Simulation summary

formula; case; functional; remark; initial-state zinc 1s core-electron binding energy minus its mean value in the film without defects [eV]; change in the atom's initial-state Zn 1s binding energy on introducing the defect [eV]
a-InGaZnO (In:Ga:Zn = 1:1:4); "Zn atom (bonded to 4 O; 3.20 Å from the defect) at interstitial H (charge +1; as a hydroxyl; nearest metals Zn at 2.3 Å, Ga at 2.6 Å, Ga at 2.7 Å, In at 2.9 Å and Zn at 2.9 Å)"; DFT (r2SCAN); "not checked against measurements; a learned potential made the glass; without the cell's charged background, about 0.2 eV higher per unit of positive charge; with the core hole its sign may differ"; 0.45; 0.07
amorphous Ga-Zn oxide (Ga:Zn = 1:5); "Zn atom (bonded to 4 O; 3.12 Å from the defect) at an O vacancy (charge 0; the missing O was bonded to 1 Ga and 3 Zn; nearest metals Ga at 1.5 Å, Zn at 1.6 Å, Zn at 2.7 Å, Zn at 2.8 Å and Zn at 3.1 Å)"; DFT (r2SCAN); "not checked against measurements; a learned potential made the glass; with the core hole its sign may differ"; 0.02; -0.11